1. Ba1 Ca2 O8 P2 [R-3]: r2SCAN m* of holes parallel to the (001) plane 7.4 m_0, effective hole mass along the crystallographic c axis 4.8 m_0
2. Cr8 Mn3 S16 Zn1 [R3m]: r²SCAN + spin-orbit coupling magnetocrystalline anisotropy constant -0.0041 MJ/m³, magneto-crystalline anisotropy energy E_MCA -0.0012 meV per magnetic atom, spin magnetisation 0.43 T
3. YAg7Ga5 [Imm2]: r2SCAN unscreened Drude plasma frequency ħω_p 4.38 eV, lowest principal unscreened plasma frequency 4.18 eV, lowest plasmon energy 10.91 eV, plasmonic quality factor −ε1/ε2 at 633 nm 0.74, solar energy absorption of an opaque layer 29 %, VLT (10 nm film) 20 %
4. MnGa2F6 [C2/c]: r²SCAN+U Néel temperature 2.5 K, mean-field critical temperature 3.6 K, Weiss constant θ -4.6 K, magnon bandwidth 0.42 meV, maximum magnon propagation speed 0.36 km s⁻¹, minimum spin-wave velocity 0.09 km s⁻¹
5. Mg2Ir3PtSi4 [P-4m2]: r2SCAN bare plasma frequency ωpl 4.08 eV, RMS Fermi velocity 5.33 ×10⁵ m/s, ρ0λ product 16.6 ×10⁻¹⁶ Ω m², min. plasma freq. 2.91 eV, ωp,max 4.56 eV, ρ0λ along the best axis 13.4 ×10⁻¹⁶ Ω m²
6. MnRhPdAl [I-4m2]: r2SCAN volume-specific absorption cross-section σ_abs/V of a small sphere in H₂O (400–700 nm) 14 μm²/μm³, volume-specific absorption cross-section σ_abs/V of a small sphere in H₂O (700–1350 nm) 4.0 μm²/μm³
7. Ag2 Gd1 Tb1 Te4 [Cmm2]: r²SCAN+rVV10 total magnetic moment without the Tb 4f contribution 0.00 μB per formula unit
8. Ni4Fe4PdS8 [F-43m]: r2SCAN shear modulus 30.3 GPa, Young modulus 80.9 GPa, ν 0.34, density ρ 4.99 g cm⁻³, bulk modulus B 82.3 GPa, universal elastic anisotropy (AU) 0.13
9. Al1 P1 Se3 [C2/m]: HSE06 theoretical minimum vertical gap between the valence and conduction bands 1.39 eV, theoretical electronic band gap Eg with SOC included 1.39 eV
10. Ba2 Cr1 O4 [P21/c]: r²SCAN+U K0 66 GPa
11. F6 Rh1 Ru1 [R-3]: r2SCAN mean Bader effective charge QB of Rh 1.67 e, mean Bader effective charge QB of Ru 1.91 e, mean Bader effective charge QB of F -0.60 e
12. Cu6 Si1 Zn3 [P21/m]: r2SCAN Cu 3d contribution to N(EF) in states per eV per Cu atom 0.081, Zn 3d contribution to N(EF) in states per eV per Zn atom 0.008, Si 3p contribution to N(EF) in states per eV per Si atom 0.32
13. Ca2 Mg1 O6 W1 [I4/m]: r2SCAN enthalpy of formation -2.98 eV atom⁻¹
14. Ge4 Ni5 Sr2 [C2/m]: r2SCAN reflectance (λ = 450 nm) 37 %, reflectance (λ = 550 nm) 50 %, reflectance (λ = 633 nm) 53 %, reflectance (λ = 650 nm) 54 %
15. Cu3 Ni4 O12 Y1 [Im-3]: r²SCAN+U max. NQR freq. (O) 2.51 MHz
16. Mo2 Pd1 Rh9 [P4/mmm]: r2SCAN g(EF) 0.78 per eV per atom